[r2SCAN with semicore states] amorphous In-Ga mixed oxide with a molar In-to-Ga ratio of 1:1, Ga atom (bonded to 5 O at 1.84 to 2.01 Å), defect-free, quenched sample 6 (remark: such values missed their lab check; a learned potential made the glass; the sign means little, as η is near 1): NQCC C_Q for Ga-71 = -14.9 MHz
[DFT (PBEsol)] amorphous SiO₂ surface model (OH coverage = 4.1 nm⁻²), band of the symmetric C-H stretch of CH3 bonded to Si (2 modes per cell) at the reacting site after the step O-H* + SiMe3(OEt) → O-SiMe2(OEt)* + CH4, 1.5 nm² cell (remark: not checked against measurements; one small patch, and a learned potential made the glass; the product may have lower forms): infrared band strength per cell for out-of-plane polarisation = 1.0 km/mol